| Compound | Case | Theory | Remark | Result |
|---|---|---|---|---|
| Si–N bond-breaking step in wet etching of silicon nitride by aqueous H3PO4 (SiH-NH at one corner of a Si4(NH)6 cage cluster, H at the others) | 3 additional explicit water molecules, 1 M etchant, direct pathway without adduct formation | ωB97M-V/SMD//B3LYP-D4 | this method missed its lab check | electronic energy of the pre-reaction complex with respect to the separated reactants -68.2 kJ mol⁻¹; electronic energy of the transition state relative to the separated reactants (Si-O forms, Si-N breaks and 3 H transfers) -55.8 kJ/mol; electronic energy of the product complex relative to the isolated reactants -184.6 kJ mol⁻¹ |
| the aqueous cleavage of the Al-O bond of [Al(OH)(H2O)4-OH2]²⁺ by water | 3 further explicit waters, in pure water, water exchange | ωB97M-V/SMD//B3LYP-D4 | this method missed its lab check; continuum solvation is poor at so high a charge | electronic energy of the pre-reaction complex with respect to the separated reactants -80.5 kJ mol⁻¹; ΔE‡ for Al–O cleavage relative to separated reactants -38.9 kJ mol⁻¹; electronic energy of the product complex relative to the isolated reactants -81.8 kJ mol⁻¹ |
| aqueous cleavage of the Si-Si bond of SiH2-SiH2 in the ring SiH2(SiH2)5 (a cluster model of amorphous silicon) by water | neat H₂O, associative path, 3 added explicit H₂O | ωB97M-V/SMD//B3LYP-D4 | this method missed its lab check | electronic energy of the pre-reaction complex with respect to the separated reactants -20.1 kJ mol⁻¹; electronic energy of TS1 (Si–O bond formation and 2 H transfers) relative to the separated reactants 71.4 kJ mol⁻¹; electronic energy of intermediate 1 (adduct) referenced to the infinitely separated reactants 70.3 kJ mol⁻¹; electronic energy of the second transition state (Si–Si bond breaking) with respect to the isolated reactants 84.9 kJ mol⁻¹; ΔEel(separated reactants → IM2, bond broken and new group on the central atom) 66.6 kJ mol⁻¹; ΔE‡ of TS3 for 2 H transfers, measured from the separated reactants 79.8 kJ mol⁻¹ |
| the aqueous cleavage of the Si-N bond of Si(NH2)3-NHSi(NH2)3 (a cluster model of silicon nitride) by F⁻ | 3 further explicit waters, etchant at 1 mol/L, associative path | ωB97M-V/SMD//B3LYP-D4 | this method missed its lab check | electronic energy of the pre-reaction complex with respect to the separated reactants -53.2 kJ mol⁻¹; electronic energy of the Si–F bond-forming first transition state with respect to the separated reactants -19.9 kJ mol⁻¹; electronic energy of intermediate 1 (adduct) referenced to the infinitely separated reactants -44.3 kJ mol⁻¹; electronic energy of TS2 (H transfer) relative to the separated reactants -2.5 kJ mol⁻¹; INT2 (adduct) electronic energy relative to infinitely separated reactants -20.4 kJ mol⁻¹; electronic energy change from the separated reactants to transition state 3 (Si-N bond dissociation) -3.6 kJ mol⁻¹ |
| aqueous Al(OH)2(H2O)-NHAl(OH)2(H2O) + HBr reaction (Al–N cleavage, AlN cluster model) | with 3 extra waters treated explicitly, 1 mol L⁻¹ preassembled etchant, direct pathway involving no adduct | ωB97M-V/SMD//B3LYP-D4 | this method missed its lab check; includes the metal's uptake of water; the metal may hold too few waters; forms with a further bridge, which can be much lower, were left out | electronic energy of the pre-reaction complex with respect to the separated reactants -117.6 kJ mol⁻¹; electronic energy of the transition state relative to the separated reactants (Al-Br forms and Al-N breaks) -33.6 kJ/mol; electronic energy of the product complex relative to the isolated reactants -125.5 kJ mol⁻¹ |
| the aqueous oxidation of the Si-Si bond of Si(SiH3)2(OH)-SiH3 (a cluster model of silicon) by H2O2 with HCl | 3 further explicit waters, etchant at 1 mol/L, its parts already together, multistep oxidation | ωB97M-V/SMD//B3LYP-D4 | this method missed its lab check | electronic energy of the pre-reaction complex with respect to the separated reactants -38.2 kJ mol⁻¹; ΔE_elec of TS1 (Si–O formation, H transfer) vs. separated reactants 49.4 kJ mol⁻¹; electronic energy change on forming the intermediate adduct from the isolated reactants 35.9 kJ mol⁻¹; electronic energy of the second transition state relative to the separated reactants (Si-O forms, Si-Si breaks, O-O breaks and 2 H transfers) 55.4 kJ/mol; electronic energy of the product complex relative to the isolated reactants -575.7 kJ mol⁻¹ |
| Ge-Si bond breaking by H2O in the water-solvated Ge(SiH3)2F-SiH3 cluster model of SiGe | neat H₂O, associative path, 3 added explicit H₂O | ωB97M-V/SMD//B3LYP-D4 | this method missed its lab check | electronic energy of the pre-reaction complex with respect to the separated reactants -34.6 kJ mol⁻¹; ΔE‡_elec (separated reactants → TS2, Ge–Si bond rupture, 2 × H transfer) 135.6 kJ mol⁻¹; electronic energy of the product complex relative to the isolated reactants -37.9 kJ mol⁻¹ |
| aqueous oxidation of the Ge-Ge bond of GeH2(GeH3)-GeH3 (a cluster model of germanium) by H2O2 with HF | 3 extra explicit H2O, preassociated etchant at 1 mol/L, concerted oxidation | ωB97M-V/SMD//B3LYP-D4 | this method missed its lab check | electronic energy of the pre-reaction complex with respect to the separated reactants -20.9 kJ mol⁻¹; electronic energy of the product complex relative to the isolated reactants -386.7 kJ mol⁻¹ |
| Si-N bond breaking by H2O in the water-solvated Si(CH3)2(NH2)-NHSiH3 cluster model of SiCN | model with 3 extra explicit waters, reacting directly in pure water without forming an adduct | ωB97M-V/SMD//B3LYP-D4 | this method missed its lab check | electronic energy of the pre-reaction complex with respect to the separated reactants -32.7 kJ mol⁻¹; electronic energy of the transition state relative to the separated reactants (Si-O forms, Si-N breaks and H transfer) 65.5 kJ/mol; electronic energy of the product complex relative to the isolated reactants -66.0 kJ mol⁻¹ |
| H3PO4-aided aqueous reaction of water with the SiO2 model cluster Si(OSiH3)(OH)F-OSiH3 that breaks the Si–O bond | 3 additional explicit water molecules, 1 M etchant, associative mechanism | ωB97M-V/SMD//B3LYP-D4 | this method missed its lab check | electronic energy of the pre-reaction complex with respect to the separated reactants -51.4 kJ mol⁻¹; electronic energy of the Si–O bond-forming first transition state with respect to the separated reactants -11.3 kJ mol⁻¹; electronic energy of intermediate 1 (adduct) referenced to the infinitely separated reactants -33.8 kJ mol⁻¹; electronic energy of TS2 (H transfer) relative to the separated reactants -9.7 kJ mol⁻¹; INT2 (adduct) electronic energy relative to infinitely separated reactants -20.1 kJ mol⁻¹; electronic energy of the third transition state (hydrogen transfer) with respect to the separated reactants -11.5 kJ mol⁻¹ |
| the aqueous oxidation of the Si-Ge bond of SiH(SiH3)2-GeH3 (a cluster model of SiGe) by peracetic acid | 3 further explicit waters, etchant at 1 mol/L, one-step oxidation | ωB97M-V/SMD//B3LYP-D4 | this method missed its lab check | electronic energy of the pre-reaction complex with respect to the separated reactants -30.9 kJ mol⁻¹; electronic energy of the transition state relative to the separated reactants (Si-O forms, Ge-O forms, Si-Ge breaks, O-O breaks and 2 H transfers) 73.7 kJ/mol; electronic energy of the product complex relative to the isolated reactants -448.5 kJ mol⁻¹ |
| the aqueous cleavage of the Si-Si bond of SiH2-Si on an edge of a ten-atom cage cut from silicon and capped with H, as on a (100) face (a cluster model of silicon) by HF2⁻ | 3 further explicit waters, etchant at 1 mol/L, associative path | ωB97M-V/SMD//B3LYP-D4 | this method missed its lab check | electronic energy of the pre-reaction complex with respect to the separated reactants -24.3 kJ mol⁻¹; electronic energy of TS1 (Si–F bond formation and 2 H transfers) relative to the separated reactants 10.4 kJ mol⁻¹; electronic energy of intermediate 1 (adduct) referenced to the infinitely separated reactants -7.0 kJ mol⁻¹; ΔEel(separated reactants → IM2, bond broken and new group on the central atom) 20.2 kJ mol⁻¹; electronic energy of the third transition state (hydrogen transfer) with respect to the separated reactants 38.6 kJ mol⁻¹; electronic energy of the product complex relative to the isolated reactants -111.5 kJ mol⁻¹ |
| cleavage of the Si–O bond by aqueous H2PO4⁻ in the Si(OH)3-OSi(OH)3 cluster model of SiO2 | 3 additional explicit water molecules, 1 M etchant, associative mechanism | ωB97M-V/SMD//B3LYP-D4 | this method missed its lab check | electronic energy of the pre-reaction complex with respect to the separated reactants -81.5 kJ mol⁻¹; electronic energy of the Si–O bond-forming first transition state with respect to the separated reactants -36.5 kJ mol⁻¹; electronic energy change on forming the intermediate adduct from the isolated reactants -43.9 kJ mol⁻¹; electronic energy of TS2 (Si-O bond cleavage and H transfer) relative to the separated reactants -16.1 kJ mol⁻¹; electronic energy of the product complex relative to the isolated reactants -73.6 kJ mol⁻¹ |
| the aqueous cleavage of the Si-O bond of Si(OSiH3)2(CH3)-OSiH3 (a cluster model of a low-k organosilicate) by HCl | 3 further explicit waters, etchant at 1 mol/L, its parts already together, direct path with no adduct | ωB97M-V/SMD//B3LYP-D4 | this method missed its lab check | electronic energy of the pre-reaction complex with respect to the separated reactants -25.6 kJ mol⁻¹; electronic energy of the transition state relative to the separated reactants (Si-Cl forms, Si-O breaks and 2 H transfers) 31.4 kJ/mol; electronic energy of the product complex relative to the isolated reactants 16.8 kJ mol⁻¹ |
| the aqueous cleavage of the Ge-Si bond of GeH3-SiH3 (a cluster model of SiGe) by OH⁻ | 3 further explicit waters, etchant at 1 mol/L, direct path with no adduct | ωB97M-V/SMD//B3LYP-D4 | this method missed its lab check | electronic energy of the pre-reaction complex with respect to the separated reactants -17.9 kJ mol⁻¹; electronic energy of the first transition state relative to the separated reactants (Ge-O forms and Ge-Si breaks) 57.7 kJ/mol; ΔEel(INT, bond cleaved, new group on the central atom) vs. separated reactants 44.8 kJ mol⁻¹; electronic energy of TS2 (H transfer) relative to the separated reactants 70.1 kJ mol⁻¹; electronic energy of the product complex relative to the isolated reactants -22.1 kJ mol⁻¹ |
| cleavage of the Si–Ge bond by aqueous HF2⁻ in the SiH2(OH)-GeH3 cluster model of SiGe | 3 additional explicit water molecules, 1 M etchant, associative mechanism | ωB97M-V/SMD//B3LYP-D4 | this method missed its lab check | electronic energy of the pre-reaction complex with respect to the separated reactants -41.5 kJ mol⁻¹; electronic energy of TS1 (Si–F bond formation and 2 H transfers) relative to the separated reactants 0.7 kJ mol⁻¹; electronic energy of intermediate 1 (adduct) referenced to the infinitely separated reactants -30.1 kJ mol⁻¹; relative electronic energy of TS2 (Si-Ge scission, separated reactants as zero) -14.8 kJ mol⁻¹; ΔEel(separated reactants → IM2, bond broken and new group on the central atom) -29.2 kJ mol⁻¹; electronic energy of the third transition state (hydrogen transfer) with respect to the separated reactants 2.3 kJ mol⁻¹ |